ScTi2 (Cmcm, No. 63)
functional: DFT (r2SCAN)
worst-axis ρ0λ: 183 ×10⁻¹⁶ Ω m²